First-principles data

gas-phase dissociative ionization e⁻ + InH(NMe3) → In(NMe3)⁺ + H + 2 e⁻ by PBE0-D3(BJ)//ωB97X-D3(BJ) (remark: not checked against measurements) → thermochemical threshold Eth(0 K) 7.25 eV
Ru (ruthenium) (P6_3/mmc), [0001] tensile test at a constant confining pressure of 4 GPa, other stresses relaxed, stress and strain measured from the hydrostatically compressed state by DFT (r2SCAN) (remark: past the first instability in r2SCAN) → lowest phonon frequency at 10% tensile strain (small-supercell wavevectors, translational modes excluded, negative if imaginary) -2.92 THz, lowest phonon frequency at 15% tensile strain (small-supercell wavevectors, translational modes excluded, negative if imaginary) -4.62 THz
a-TiO2 with an OH site density of 4.1 sites/nm², reaction O-H* + MoO2Cl2 → O-MoOCl2(OH)*, cell footprint 1.46 nm² by optB88-vdW//r2SCAN+rVV10 (remark: r2SCAN+rVV10 missed its lab check on barriers; a lower path may exist; one patch of a glass that a learned potential made) → activation energy from the adsorbed state 1.31 eV, ΔETS (vs. separated reactants) 0.05 eV
the gas-phase dissociative electron attachment e⁻ + AlMeBr → AlBr⁻ + CH3 by ωB97M-V//ωB97X-D3(BJ) (remark: not checked against measurements) → thermochemical threshold Eth(0 K) 1.21 eV